With r2SCAN-D4//ωB97X-D3(BJ), we obtain for dissociative ionization of gaseous Ir(NH₂)₃ by electron impact to give Ir(NH₂)₂ + NH₂⁺ + 2 e⁻ (remark: not checked against measurements; includes a large, rough spin-orbit shift) a minimum energy thermochemically required for the reaction at 0 K of 14.49 eV.

With PBE0-D3(BJ)//ωB97X-D3(BJ), we obtain for the gas-phase ion-pair formation e⁻ + B(OEt) → B⁻ + OEt⁺ (rearranged) + e⁻ (remark: not checked against measurements) a minimum energy thermochemically required for the reaction at 0 K of 12.03 eV.

With B2GP-PLYP-D3(BJ)//ωB97X-D3(BJ), we obtain for the gas-phase dissociative electron attachment e⁻ + Hf(NEtMe)3 → Hf(NEtMe)2⁻ + NEtMe (remark: not checked against measurements) a minimum energy thermochemically required for the reaction at 0 K of 3.90 eV.

Calculations on dissociative electron attachment to gas-phase SiH(NCO) yielding Si(NCO)⁻ + H with CCSD(T)//ωB97X-D3(BJ) (remark: not checked against measurements) yield a minimum energy thermochemically required for the reaction at 0 K of 1.82 eV.

With CCSD(T)//ωB97X-D3(BJ), we obtain for dissociative electron attachment to gas-phase WO producing W⁻ and O (remark: not checked against measurements; some of this molecule's thresholds have a large triples correction; includes a large, rough spin-orbit shift; a ground state's spin is unsure) a minimum energy thermochemically required for the reaction at 0 K of 6.31 eV.

Calculations on the gas-phase dissociative ionization e⁻ + WCpH → WH⁺ + Cp + 2 e⁻ with r2SCAN-D4//ωB97X-D3(BJ) (remark: not checked against measurements) yield a minimum energy thermochemically required for the reaction at 0 K of 12.07 eV.

With PBE0-D3(BJ)//ωB97X-D3(BJ), we obtain for the gas-phase dissociative ionization e⁻ + InMe2(tBu) → InMe(tBu) + CH3⁺ + 2 e⁻ (remark: not checked against measurements) a minimum energy thermochemically required for the reaction at 0 K of 12.51 eV.

With PBE0-D3(BJ)//ωB97X-D3(BJ), we obtain for the gas-phase dissociative ionization e⁻ + HfMe(OMe) → HfMe + OCH3⁺ (rearranged) + 2 e⁻ (remark: not checked against measurements) a minimum energy thermochemically required for the reaction at 0 K of 12.34 eV.

With PBE0-D3(BJ)//ωB97X-D3(BJ), we obtain for the gas-phase dissociative electron attachment e⁻ + NiF(dmamp) → Ni(dmamp) + F⁻ (dmamp: 1-dimethylamino-2-methyl-2-propoxo) (remark: not checked against measurements) a minimum energy thermochemically required for the reaction at 0 K of 2.06 eV.

With B2GP-PLYP-D3(BJ)//ωB97X-D3(BJ), we obtain for the gas-phase dissociative electron attachment e⁻ + HSO2 → SO2 + H⁻ (remark: not checked against measurements) a minimum energy thermochemically required for the reaction at 0 K of 0.19 eV.

With B2GP-PLYP-D3(BJ)//ωB97X-D3(BJ), we obtain for the gas-phase dissociative ionization e⁻ + Zr(SiCl3)Cl3 → ZrCl3⁺ + SiCl3 + 2 e⁻ (remark: not checked against measurements) a minimum energy thermochemically required for the reaction at 0 K of 10.41 eV.

With PBE0-D3(BJ)//ωB97X-D3(BJ), we obtain for dissociative electron attachment to gas-phase AsH₃ yielding AsH₂⁻ + H (remark: not checked against measurements) a minimum energy thermochemically required for the reaction at 0 K of 1.87 eV.

With CCSD(T)//ωB97X-D3(BJ), we obtain for the gas-phase dissociative electron attachment e⁻ + SiH3(NEt2) → SiH2(NEt2) + H⁻ (remark: not checked against measurements) a minimum energy thermochemically required for the reaction at 0 K of 3.06 eV.

Calculations on the gas-phase dissociative electron attachment e⁻ + Ru(PhEt)(cod) → Ru(PhEt)⁻ + cod (PhEt: ethylbenzene, cod: 1,5-cyclooctadiene) with PBE0-D3(BJ)//ωB97X-D3(BJ) (remark: not checked against measurements) yield a minimum energy thermochemically required for the reaction at 0 K of 3.26 eV.

Calculations on the gas-phase dissociative electron attachment e⁻ + FSO3H → SO2(OH)⁻ + F (parent molecule: fluorosulfonic acid) with r2SCAN-D4//ωB97X-D3(BJ) (remark: not checked against measurements) yield a minimum energy thermochemically required for the reaction at 0 K of 1.44 eV.

With PBE0-D3(BJ)//ωB97X-D3(BJ), we obtain for the gas-phase ion-pair formation e⁻ + MoCp(CO)(NO) → MoCp(CO)⁺ + NO⁻ + e⁻ (remark: not checked against measurements) a minimum energy thermochemically required for the reaction at 0 K of 9.54 eV.

With PBE0-D3(BJ)//ωB97X-D3(BJ), we obtain for the gas-phase dissociative ionization e⁻ + Zr(MeCp)Me(OMe) → Zr(MeCp)Me⁺ + OCH3 + 2 e⁻ (remark: not checked against measurements) a minimum energy thermochemically required for the reaction at 0 K of 10.52 eV.

With r2SCAN-D4//ωB97X-D3(BJ), we obtain for the gas-phase DEA reaction RuOF₄ + e⁻ → RuOF₃ + F⁻ (remark: not checked against measurements) a minimum energy thermochemically required for the reaction at 0 K of 0.02 eV.

Calculations on the GaCl₂⁺ + GeH₃ + 2e⁻ channel in electron ionization of gas-phase Ga(GeH₃)Cl₂ with r2SCAN-D4//ωB97X-D3(BJ) (remark: not checked against measurements) yield a minimum energy thermochemically required for the reaction at 0 K of 10.98 eV.

Calculations on the gas-phase ion-pair formation e⁻ + SbHBr2 → SbHBr⁺ + Br⁻ + e⁻ with r2SCAN-D4//ωB97X-D3(BJ) (remark: not checked against measurements) yield a minimum energy thermochemically required for the reaction at 0 K of 7.85 eV.

Calculations on the gas-phase DEA pathway of ReO(OH) with ReO⁻ as the ionic fragment and OH as the neutral fragment with ωB97M-V//ωB97X-D3(BJ) (remark: not checked against measurements) yield a minimum energy thermochemically required for the reaction at 0 K of 3.43 eV.

With ωB97M-V//ωB97X-D3(BJ), we obtain for the gas-phase dissociative electron attachment e⁻ + PCl2(NEtMe) → PCl2⁻ + NEtMe (remark: not checked against measurements) a minimum energy thermochemically required for the reaction at 0 K of 1.49 eV.

With PBE0-D3(BJ)//ωB97X-D3(BJ), we obtain for the gas-phase ion-pair formation e⁻ + InMe(NHtBu) → InMe⁻ + NHtBu⁺ (rearranged) + e⁻ (remark: not checked against measurements) a minimum energy thermochemically required for the reaction at 0 K of 6.07 eV.

With CCSD(T)//ωB97X-D3(BJ), we obtain for OH⁻ formation from gaseous Zr(OH)₃ by electron-induced ion-pair dissociation, leaving Zr(OH)₂⁺ (remark: not checked against measurements) a minimum energy thermochemically required for the reaction at 0 K of 10.16 eV.